vapor-phase protonolysis MeCpPtMe3 + HBr → Pt(CH3)3Br + MeCpH, MeCpH: 1-methylcyclopentadiene by ωB97X-D3(BJ) => Pt-Br distance (new bond in the first product) 2.46 Å, Pt-Br Mayer bond order (new bond in the first product) 0.74, Hirshfeld charge on the Pt in the first product 0.49 e, H-C distance (new bond in the second product) 1.11 Å, H-C Mayer bond order (new bond in the second product) 0.92